Calculated properties

Y2ScTiO6 (R-3) was studied in LDA+U, where its CBM effective mass equals 0.74 m_e.

CsAlSe2 (C2/c) was studied in DFT-LDA, where its CBM effective mass equals 0.26 m_e.

Within r2SCAN+rVV10, P4SO6 (No. 14) (P = 1 GPa) is found to have a CBM effective mass of 1.28 m_e.

Within rev-vdW-DF2, CO2 (P42/mnm) is found to have a CBM effective mass of 0.73 m_e.

Within DFT (PBEsol), La2FeAlO6 (lanthanum iron aluminum oxide) (No. 12) (+3% equibiaxial strain in (001), other strain components zero) (remark: doubtful) is found to have a CBM effective mass of 2.21 m_e.

Within DFT-LDA, Sc4SSeTe4 (No. 8) (remark: doubtful) is found to have a CBM effective mass of 0.55 m_e.

Within DFT (PBEsol), Rb2TlAs (rubidium thallium arsenide) (No. 38) (remark: doubtful: the gap is so narrow that the bands may be inverted) is found to have a CBM effective mass of 0.38 m_e.

Ge4RuP4 (No. 1) (-1.5% axial strain in the [100] direction) was studied in MVS (remark: doubtful), where its CBM effective mass equals 0.27 m_e.

Within LAK, ThTlAuSe3 (thorium thallium gold selenide) (No. 63) is found to have a CBM effective mass of 0.50 m_e.

Within HLE17, Fr3HF2 (No. 164) is found to have a CBM effective mass of 0.47 m_e.

Within r2SCAN+D3(BJ), C4H5BrClN3 (No. 2) (under biaxial strain of +3% in the (001) plane) (remark: doubtful) is found to have a CBM effective mass of 3.41 m_e.

Experimentally, SnO2 (P42/mnm) has an electron mass of 0.3 m_e (density-of-states). Within HSE06 hybrid DFT, SnO2 (tin dioxide) (No. 180) is found to have a CBM effective mass of 0.36 m_e.